HfPt₂SSe₅, freestanding sheet, +2% uniaxial strain along a shortest lattice vector, other dimensions held
functional: MACE-MPA-0 (machine-learned potential)
energy relative to the unstrained structure: 3.187 meV per atom
uniaxial membrane stress (negative in compression): 1.334 N/m

cubic CaB₆ (space group Pm3̄m, #221)
functional: r2SCAN
remark: doubtful: differences from other cells or methods may come from unequal k-meshes, smearings or other settings
wavenumber of the lowest-lying optical phonon at the Brillouin zone centre (negative if imaginary): 134.2 cm-1